Computed values

pristine platinum (111) substrate, surface Pt atom (bonded to 9 Pt, and to C of the adsorbate; 0.1 Å above the adsorbate-free surface's top heavy atom; one of 5 alike) beside the adsorbed product of the step Mo(CO)6 → Mo(CO)5* + CO*, adsorbed at an areal density of 0.94/nm² / PBEsol ΔSCF on r2SCAN+rVV10 geometries (remark: its lab check passed, but had no case like this; the program warned about the relaxation's electronic state; the product may have lower forms) / Pt 4f7/2 core-level binding energy relative to E$_F$ (calibrated against one experimental peak): 71.13 eV / Pt 4f7/2 core-level shift with respect to the substrate line: 0.07 eV